Calculated properties

crystal, symmetry, case, theory, remark, result
the Zr adatom on Al/Zr-terminated CrB-type ZrAl(001), -, ideal cut, r2SCAN + transition-state theory with r2SCAN vibrations, this method missed its lab check on pure metals' adatoms; its lowest form is Zr on Al's site plus Al adatom; may include the magnetism of the slab's underside; uses lower magnetic states in which it wasn't relaxed; this ideal face wouldn't be stable in equilibrium, log10 of the defect's own diffusion coefficient in cm²/s at 300 °C (along [100]) -17.4
HfSi₂, Cmcm, complex of one Hf atom on an Si site and one Si vacancy, PBEsol + transition-state theory with r2SCAN vibrations, the same calculation in r2SCAN missed its lab check on diffusion in compounds, log10 of the defect's own diffusion coefficient in cm²/s at 300 °C (along b) -21.1